DFT results

1. HfO2:Ca (Pca2₁, 3.12% cation-site substitution, 1.56% of O sites vacant for charge balance), (111) film at +2% biaxial strain, one quasi-random Hf31CaO63 cell, uniform polarization reversal through the tetragonal structure: r2SCAN+rVV10 (remark: this method missed its lab check; the tetragonal structure is no minimum here, so the path may pass by others; real films switch at far lower fields) forward-switching intrinsic Ec, from the steepest gradient of the energy–polarization path 12.1 MV/cm, intrinsic coercive field from max. dE/dP along the path, backward switching 9.1 MV/cm
2. Zn/Sb co-substituted anatase TiO2 with 1 Zn and 2 Sb on the Ti sublattice per 8 f.u., lowest arrangement found, stress-free, space group P2, the ideal anatase cell's axes a ≤ b: PBEsol (remark: the same calculation in r2SCAN+rVV10 missed its lab check) soft phonon frequency for polarization along a 118 cm-1, soft-mode wavenumber along b 118 cm-1, wavenumber of the soft transverse optical phonon polarised along c 146 cm-1, Δε_soft/ε_ion along a 0.14, soft-mode fraction of the ionic dielectric constant along b 0.14, soft-mode dielectric strength normalised to the sum over all polar phonons (E ∥ c) 0.17